compound  space group  system  theory  remark  result  observed
Mg2TaN3  C2/c  -  PET-MAD-S 1.6+D3(BJ) (machine-learned potential)  -  minimum optical phonon frequency ω_min at the Γ point (imaginary modes negative) 124.9 cm⁻¹; Tr(κL)/3 at 300 K 25.09 W/(m·K); κl,avg (300 K, no isotope scattering) 25.33 W/(m·K)  -
Zr2Cu3Si  R-3m  -  r²SCAN  -  magnetic moment 0.36 μ_B/atom  -
NaIn2GaI4  P2/m  -  mBJ  -  electron band mass 0.33 m0  -
Pb4CGe3  P3m1  -  LDA  -  atomic volume 25.7 Å3/atom  -
ScPt6Zn  P4/mmm  -  LDA  -  computed bandgap 0.00 eV  -
ZnSe  R3m  +1% (0001) biaxial strain  LC-ωPBE  -  computed bandgap 7.09 eV  unstrained ZnSe (F-43m): band gap = 2.67 eV (300 K, direct)
CsKGa2Pb2  P4mm  -  r²SCAN  doubtful  density of states within about 0.2 eV of the Fermi energy 0.248 states/eV per atom  -
AuCl  Cmme  -  DD-RSH-CAM  -  computed lowest direct band-gap energy E_dir 3.480 eV  -